At the B3LYP-D4/C-PCM level, the second intermediate for Si-N bond breaking in wet etching of silicon nitride by aqueous H2PO4⁻ (cluster model SiF3-N(SiH3)2) (3 further explicit waters, etchant at 1 mol/L, associative path; at this point: adduct) shows a Si-N distance (bond to the leaving group) of 1.738 Å, a Si-O distance (new bond) of 1.690 Å and an angle between the new bond and the bond to the leaving group of 124 degrees.

At the HSE06 (partly with r²SCAN force constants) + T-matrix and Boltzmann transport level, As substituting for O in wurtzite zinc monoxide (uncharged, spin moment 1 μB per defect, 1e20 defects per cm³) (remark: the same calculation in r2SCAN missed its lab check; leaves out scattering by the defect's spin or reorientation; the longest shear waves are probably too slow) shows a mean phonon-defect scattering rate from the mass change alone (0.5 THz) of 0.0088 ns⁻¹ and a mean phonon-defect scattering rate from the mass change alone (1 THz) of 0.14 ns⁻¹.

At the r²SCAN with HSE06 band edges level, interstitial B in rhombohedral YOF (R-3m) (remark: a lower state may be missing) shows a zero phonon line (hole capture at charge +1) of 4.12 eV, a relaxation energy (hole capture at charge +1) of 2.07 eV, a mean phonon energy (hole capture at charge +1) of 64 meV, a classical barrier to nonradiative capture (hole capture at charge +1) of 0.51 eV and an emission width at 300 K (hole capture at charge +1) of 0.93 eV.

At the r²SCAN+rVV10 level, one NH3 molecule in amorphous phosphosilicate with a 1:8 phosphorus-to-silicon atom ratio (represented by Si32P4O74) (most favorable site in one cell, center to nearest glass atom 2.25 Å before insertion, shortest contact after insertion 1.98 Å for N–Si, no thermal motion) (remark: the glass is a bond-switching model) shows a harmonic wavenumber of the guest with the glass held still (7th highest mode) of 800 cm-1, a harmonic wavenumber of the guest with the glass held still (8th highest mode) of 760 cm-1, a harmonic wavenumber of the guest with the glass held still (9th highest mode) of 410 cm-1, a harmonic wavenumber of the guest with the glass held still (10th highest mode) of 340 cm-1, a harmonic wavenumber of the guest with the glass held still (11th highest mode) of 260 cm-1 and a harmonic wavenumber of the guest with the glass held still (12th highest mode) of 240 cm-1.

According to ωB97M-V//ωB97X-D3(BJ), the gas-phase reaction Mo(MeCp)(CO)(NO) + HOSiH2OSiH2OH → MoH(OSiH2OSiH2OH)(MeCp)(CO)(NO) (second reactant: a molecular model of a pair of neighbouring silanols; surface modeled: silica) (remark: not checked against measurements) has a reaction enthalpy at 298 K of -135.3 kJ/mol, a Gibbs energy of reaction at 100 °C and 1 bar of -55.1 kJ/mol, a Gibbs energy of reaction at 200 °C and 1 bar of -32.9 kJ/mol, a Gibbs energy of reaction at 300 °C and 1 bar of -10.7 kJ/mol and a Gibbs energy of reaction at 400 °C and 1 bar of 11.4 kJ/mol.

At the ωB97X-D3(BJ) level, gaseous Ti(OiPr)3⁺ (singlet, cation of: triisopropoxotitanium) shows a zero-point energy of 8.099 eV.

According to scalar-relativistic Hartree-Fock, a neutral P atom interacting with a neutral Ar atom in vacuum (zero of energy at infinitely separated atoms, lowest electronic state obtained) (remark: not checked against measurements) has an interaction energy (0.45 Å apart) of 909.0 eV, an interaction energy (0.5 Å apart) of 678.9 eV, an interaction energy (0.6 Å apart) of 409.0 eV, an interaction energy (0.7 Å apart) of 267.7 eV, an interaction energy (0.8 Å apart) of 184.5 eV and an interaction energy (0.9 Å apart) of 127.8 eV.

According to binary-encounter-Bethe (BEB) theory on Hartree-Fock orbitals with an ωB97M-V threshold, gaseous SiF2(NH2) (name: amidodifluorosilicon) (remark: not checked against measurements) has an electron-impact ionization rate coefficient (Maxwellian electrons, kT = 2 eV) of 1.5e-16 m³/s, an electron-impact ionization rate coefficient (Maxwellian electrons, kT = 3 eV) of 1.1e-15 m³/s, an electron-impact ionization rate coefficient (Maxwellian electrons, kT = 5 eV) of 6.5e-15 m³/s and an electron-impact ionization rate coefficient (Maxwellian electrons, kT = 10 eV) of 3.7e-14 m³/s.

At the transition-state theory on rev-vdW-DF2//r²SCAN+rVV10 level, the reaction O-H* + MoO2Cl2 → O-MoO2Cl* + HCl on wurtzite CoO(0001) with 5.7 bridging OH per nm² (a model of cobalt's native oxide) (1.40 nm² cell, gas at 10 Pa) (remark: this method missed its lab check on sticking probabilities; a lower path may exist; a structure isn't fully relaxed; includes a rearrangement of the surface; other bonds change too; this method nearly closes the oxide's gap) shows a Arrhenius activation energy of the reaction from the adsorbed state (250 °C) of 1.32 eV and a log10 of the rate constant of the reaction from the adsorbed state in s⁻¹ (250 °C) of -0.6.

According to transition-state theory on ωB97M-V//r²SCAN+rVV10, bis(ethylcyclopentadienyl)ruthenium adsorbed on a full inhibitor layer of butyltrihydroxysilane (bound by Si(nBu)(OH)3 + H* → SiC4H11O2* + H2O; 2.8 per nm²) on a-SiO2 with an OH site density of 4.1 sites/nm² (1.45 nm² supercell, gas pressure 10 Pa) (remark: not checked against measurements; one patch of a glass that a learned potential made; the slab has a lower form; with estimated vibrations) has a log10 of the equilibrium fractional coverage by the intact molecule, ignoring reactions (250 °C) of -5.1.

At the PBEsol ΔSCF on r²SCAN+rVV10 geometries level, a Cl atom (bonded to Hf, and to W of the surface; one of 3 alike) of intact adsorbed HfCl4 on adsorbate-free W(110) (0.88 nm⁻² coverage) (remark: not checked against measurements) shows a core-level Cl 2p3/2 binding-energy shift (relative to Cl bonded to Hf in gaseous HfCl4, after adding the adsorbate-free surface's work function) of -2.44 eV.

According to r2SCAN, an In atom (bonded to 4 O at 2.05 to 2.12 Å) in amorphous In-Ga oxide (In:Ga = 1:2) (defect-free, quenched sample 1) (remark: such values missed their lab check, which had only other elements; a learned potential made the glass) has a quadrupole coupling C_Q of ¹¹⁵In of -239 MHz and a field-gradient asymmetry η of 0.85.

At the r2SCAN level, Co on Si's site in VSi2 (P6222) (remark: it's magnetic in only some functionals) shows a relaxation volume (243-site supercell) of 0.3 Å³, a distance from the defect atom to the nearest Si atom of 2.40 Å, a displacement of the Co defect atom from the center of its site of 0.06 Å, a Bader charge of the Co defect atom of -0.31 e and a local magnetic moment of the Co defect atom along the cell's of 1.42 μB.

At the r²SCAN ΔSCF on r²SCAN+rVV10 geometries level, a surface O atom (bonded to 3 Mo, and to Al of the adsorbate; 0.2 Å above the adsorbate-free surface's top heavy atom) beside intact adsorbed AlCl3 on Mo(110) surface with a 1/2 ML (2×1) oxygen overlayer in threefold sites (0.89 nm⁻² coverage) (remark: its lab check passed, but had no case like this; at best metastable, as a reacted form is lower) shows a core-level O 1s binding energy (from the Fermi level, calibrated to one measured line) of 531.09 eV.

At the ωB97M-V//ωB97X-D3(BJ) level, the gas-phase dissociation ZrCl4(PH3) → ZrCl3(PH3) + Cl (remark: not checked against measurements) shows a bond dissociation energy at 0 K of 4.66 eV.

According to harmonic transition-state theory on rev-vdW-DF2, Al(C2H5)(CH3O)* → Al(CH3O)* + C2H5* on Al-terminated Al3Ta(110) (remark: this method missed its lab check on barriers) has a log10 of the forward rate constant in s⁻¹ (200 °C) of 2.0, a log10 of the forward rate constant in s⁻¹ (300 °C) of 3.8, a log10 of the forward rate constant in s⁻¹ (400 °C) of 5.0 and a log10 of the backward rate constant in s⁻¹ (300 °C, per site at unit coverages) of 11.2.

According to ωB97X-D3(BJ), gaseous AlF2Cl⁻ (doublet, anion of: chlorodifluoroaluminium) has a zero-point energy of 0.155 eV.

According to r²SCAN+rVV10//rev-vdW-DF2, the reaction Ti(CH2)(CH3)* → Ti(CH3)* + CH2* on Si-terminated C49-TiSi2(021) (axes a < c < b) (remark: this method puts whole depositions too far uphill) has a reaction energy (each species adsorbed separately) of 0.05 eV.

At the HSE06 level, ZrVP (Pnma) (r2SCAN structure, axes b < a < c) shows a ballistic conductance per area (across the (001) plane) of 0.294 ×10¹⁵ S/m², a ballistic conductance per area (across the (100) plane) of 0.296 ×10¹⁵ S/m², a ballistic conductance per area (across the (010) plane) of 0.269 ×10¹⁵ S/m², a ballistic conductance per area (across the (110) plane) of 0.270 ×10¹⁵ S/m², a ballistic conductance per area (across the (101) plane) of 0.297 ×10¹⁵ S/m² and a ballistic conductance per area (across the (011) plane) of 0.270 ×10¹⁵ S/m².

At the scalar-relativistic LDA level, a neutral Si atom interacting with a neutral Cl atom in vacuum (lowest state found, impact parameter b = 0, vs. Ecm) (remark: not checked against measurements) shows a distance of closest approach (at 1 eV) of 1.514 Å, a distance of closest approach (at 3 eV) of 1.464 Å, a distance of closest approach (at 10 eV) of 1.346 Å, a distance of closest approach (at 30 eV) of 1.169 Å, a distance of closest approach (at 100 eV) of 0.898 Å and a distance of closest approach (at 300 eV) of 0.634 Å.

At the LAK on r²SCAN geometries level, a Ga atom (bonded to 4 O; 3.76 Å from the defect) at an O vacancy (charge +2; the missing O was bonded to 2 Ga and 1 Zn; nearest metals Zn at 2.1 Å, Ga at 2.7 Å, Ga at 2.9 Å, Ga at 3.3 Å and Ga at 3.3 Å) in amorphous oxide with a metal composition of In:Ga:Zn = 1:2:1 (remark: such values missed their lab check; a learned potential made the glass; includes a lasting rearrangement of the glass) shows a quadrupole coupling C_Q of ⁷¹Ga of -10.5 MHz.

At the r²SCAN+rVV10 level, HfO2 (polar orthorhombic Pca2₁) doped with Er on 18.8% of the cation sublattice and charge-balanced by vacancies on 4.69% of O sites (no applied stress, one SQS realization with cell contents Hf26Er6O61) (remark: the polar phase is strongly distorted) shows a density of 10.146 g/cm³ and an effective polar phonon frequency of 263 cm-1.

According to B3LYP-D4/C-PCM, the second intermediate in the aqueous cleavage of the Si-O bond of Si(OH)3-OSiH3 (a cluster model of SiO2) by water (helped by H2SO4) (3 further explicit waters, etchant at 1 mol/L, its parts already together, associative path; at this point: adduct) has a Si-O distance (bond to the leaving group) of 2.010 Å.

According to G0W0@r²SCAN + r²SCAN+rVV10 relaxation energies, Au substituting for Mo in molybdenite (moly disulfide) (P6_3/mmc, no. 194) (remark: spin-orbit coupling matters here, and is left out; less sure for a partly filled d or f shell; not converged with the cell's size; not checked against measurements) has a transition level above valence band (+1/0) of 0.00 eV.